Compound  System  Theory  Remark  ΔE_B(Ru 3d5/2) relative to the substrate line [eV]  Ru 3d5/2 BE shift from the substrate line (initial-state part only) [eV]  Ru 3d5/2 core-level shift from the substrate line (final-state part only) [eV]
clean RuAl(110)  surface Ru atom (bonded to 6 Al and 4 Ru, and to O of the adsorbate; 0.1 Å above the adsorbate-free surface's top heavy atom) beside intact adsorbed H2O2, adsorbed at an areal density of 1.00/nm²  r²SCAN ΔSCF on r²SCAN+rVV10 geometries  its lab check passed, but had no case like this; at best metastable, as a reacted form is lower  0.17  0.32  -0.15